matlockite-type BaFCl (P4/nmm), (100) surface, 6.5 Å film by PBEsol → ionisation energy 5.83 eV
(110)-oriented half-Heusler RhSbTh surface, 11.7 Å film by r2SCAN+SOC → ionisation energy 3.56 eV
Cd4ZnSTe4 (R3m), (11-20) surface, 4.4 Å film by vdW-DF2 → ionisation energy 5.73 eV
(100)-oriented tetragonal ordered Cd0.4Hg0.4Zn0.2Te surface (I-4m2), 4.5 Å film by BEEF-vdW → ionisation energy 5.33 eV
(110)-oriented cubic Cs2F6RuTl surface (Fm-3m), 13.0 Å film by r2SCAN+D3(BJ)-ATM → ionisation energy 3.94 eV
(110)-oriented cubic AgBiSr surface (F-43m), 5.0 Å film by r2SCAN+D3(BJ) → ionisation energy 3.39 eV
(11-20)-oriented rhombohedral AsCaLaSe surface (R3m), 6.4 Å film by BEEF-vdW → ionisation energy 3.78 eV
rhombohedral SSb2Se2 (R-3m), isolated sheet, 2 layers by HSE06+D3 → ionisation energy 5.52 eV